DFT results

NbAu2Zn3 (space group P4/mmm); r2SCAN; lattice constant a: 2.874 Å; lattice constant c: 11.42 Å; density: 12.02 g/cm³; mean distance to the nearest neighbour: 2.774 Å; shortest distance between two atoms: 2.760 Å
Hf2Ta2WC5 (space group R-3m), V substituting for W, 1 in 4; r2SCAN; lattice constant a: 3.190 Å; lattice constant c: 38.79 Å; mean distance from the doped site to its 6 nearest neighbours: 2.186 Å; change in volume per atom: -0.484 %
TaTi3C4 (space group Cmmm, orthorhombic), scandium-for-titanium substitution (site 1 of 2), 1 in 12; PBEsol; lattice constant a: 6.152 Å; lattice constant b: 8.700 Å; lattice constant c: 3.080 Å; mean distance from the doped site to its 6 nearest neighbours: 2.211 Å; change in volume per atom: 1.231 %
Ti3CuAl2 (space group P2/m, monoclinic); r2SCAN; lattice constant a: 4.847 Å; lattice constant b: 5.519 Å; lattice constant c: 6.887 Å; density: 4.707 g/cm³; mean distance to the nearest neighbour: 2.742 Å; β of the conventional cell: 90.96 °
corundum-type Ti2O3; r2SCAN; lattice constant a: 5.093 Å; lattice constant c: 13.78 Å; vs expt.: a = 5.15, c = 13.61 Å (α-Al2O3 type)
ScPb2BiO6 (space group P21/c, monoclinic), antimony-for-bismuth substitution, 1 in 4; r2SCAN; lattice constant a: 5.833 Å; lattice constant b: 5.806 Å; lattice constant c: 10.06 Å; mean distance from the doped site to its 6 nearest neighbours: 2.002 Å; change in volume per atom: -1.352 %
PtNi6Ge (space group P-6m2, hexagonal); r2SCAN; lattice constant a: 5.054 Å; lattice constant c: 4.167 Å
half-Heusler TiPtGe (space group F-43m, cubic), scandium-for-germanium substitution, 1 in 8; r2SCAN; lattice constant a: 5.994 Å; mean distance from the doped site to its 4 nearest neighbours: 2.593 Å; change in volume per atom: 2.357 %
D022 NbAl3; r2SCAN; lattice constant a: 3.830 Å; lattice constant c: 8.569 Å; vs expt.: a = 3.848, c = 8.615 Å (tetragonal)
Al5Ge (space group Cmmm, orthorhombic); r2SCAN; lattice constant a: 4.065 Å; lattice constant b: 12.18 Å; lattice constant c: 3.940 Å
CrCo8 (space group I4/mmm), Al substituting for Co (next to 11 Co and 1 Cr), 1 in 24; r2SCAN (remark: doubtful); lattice constant a: 7.526 Å; lattice constant c: 3.559 Å; mean distance from the doped site to its 12 nearest neighbours: 2.539 Å; change in volume per atom: 1.473 %
shortite Na2Ca2C3O9, chlorine-for-oxygen substitution (site 3 of 4), 2.78% Cl; HSE06; lattice constant a: 4.983 Å; lattice constant b: 11.08 Å; lattice constant c: 7.134 Å; mean distance from the doped site to its nearest neighbour: 2.545 Å; change in volume per atom: 0.768 %